Formula; Space group; Theory; Remark; Energy relative to the composition-weighted average of Hg2SnGeP4 and Hg2SnGeAs4 in their I-4 forms [meV atom⁻¹]
monoclinic As2GeHg2P2Sn; C2, no. 5; vdW-DF-cx; doubtful: it includes the strain energy of another functional's geometry; 5.012